{"formula": "B1 AlN", "xc": "DFT-PBEsol", "calculated widest DOS gap near the Fermi level EF [eV]": 4.544, "calculated HOMO-LUMO energy gap ΔEHL [eV]": 4.544, "experiment": "AlN (2H, P63mc): band gap 6.2 eV (direct)"}
{"formula": "La₃LuO₆", "sg": "No. 8", "xc": "PBE+D3(BJ)", "calculated widest DOS gap near the Fermi level EF [eV]": 3.922, "calculated HOMO-LUMO energy gap ΔEHL [eV]": 3.922}
{"formula": "Hf₃Zr₃N₄O₆", "sg": "No. 8", "case": "C_N center (site 4 of 4), 12.5% C-doped", "xc": "PBE0@PBE", "calculated widest DOS gap near the Fermi level EF [eV]": 2.513, "calculated HOMO-LUMO energy gap ΔEHL [eV]": 1.498, "cell spin magnetic moment [μ_B]": 1, "largest atomic spin magnetic moment [μ_B]": 0.173}
{"formula": "Sr2ZrTiO6", "sg": "I4/m", "xc": "DFT (LDA)", "calculated widest DOS gap near the Fermi level EF [eV]": 2.587, "calculated HOMO-LUMO energy gap ΔEHL [eV]": 2.587}